[ωB97X-D3(BJ)] gas-phase abstraction Rh(MeCp)(chd) + Cl → Rh(cyclo[C(CH2)CHCHCHCH])(chd) + HCl, chd: 1,3-cyclohexadiene: net atomic charge of Rh in the first product by Hirshfeld partitioning = 0.33 e, new Cl–H bond length in the second product = 1.28 Å, BO_Mayer(Cl–H) of the new bond in product 2 = 0.99, partial atomic charge of chlorine in the second product (Hirshfeld method) = -0.13 e